First-principles data

1. aqueous [Hf(C6H5O3)(OH)3(H2O)], distorted octahedral, singlet, ligand bound by 1 carbonyl O and 1 phenolic O; ligand, in any protonation state: maltolate: B3LYP-D4/C-PCM with no outer waters r(Hf–O_phenolic) 2.141 Å, bond length between hafnium and the ligand's carbonyl O 2.257 Å, shortest Hf–OH bond length 2.013 Å, longest Hf–OH bond length 2.026 Å, Hf–OH2 bond length 2.358 Å